First-principles data

KH3F4 (R-3c), +4.5% uniaxial strain parallel to [1-100] by DFT (PBE) → E_strained − E_unstrained 2.059 meV per atom, axial stress under uniaxial loading (tensile positive) 1.126 GPa
Ti (P6/mmm), +1% biaxial strain in the (10-10) plane by MEAM (force field) → E_strained − E_unstrained 1.487 meV per atom, average in-plane normal stress (+ tensile, − compressive) 1.522 GPa
In3GaSe3S (P3m1), (0001) biaxial strain, ε = -1.6% by PET-OMat-S+D3(BJ) (machine-learned potential) → E_strained − E_unstrained 3.971 meV per atom, average in-plane normal stress (+ tensile, − compressive) -1.520 GPa
WReO6, atomically thin sheet, in-plane ε_xx = ε_yy = +2.4% by PET-MAD-S 1.6 (machine-learned potential) → E_strained − E_unstrained 18.56 meV per atom, average in-plane stress (tensile positive) 6.922 N/m
BaSrZr2O6 (P4/mmm), (001) biaxial strain, ε = +2.4% by PET-OMAD-S (machine-learned potential) → E_strained − E_unstrained 16.86 meV per atom, average in-plane normal stress (+ tensile, − compressive) 7.454 GPa
Co2NiPt2CuAl6 (Pmm2), [001] axis strained by +2.4%, remaining dimensions unchanged by MACE-MPA-0 (machine-learned potential) → E_strained − E_unstrained 5.830 meV per atom, axial stress under uniaxial loading (tensile positive) 5.777 GPa
AlSb (Pmmn), (100) biaxial strain, ε = +0.8% by SevenNet-0 (machine-learned potential) (remark: doubtful) → E_strained − E_unstrained 0.655 meV per atom, average in-plane normal stress (+ tensile, − compressive) 0.397 GPa
ordered Ge0.5Si0.5C (R3m), (11-20) biaxial strain, ε = -1% by GFN1-xTB (tight binding) → E_strained − E_unstrained 3.114 meV per atom, average in-plane normal stress (+ tensile, − compressive) -4.292 GPa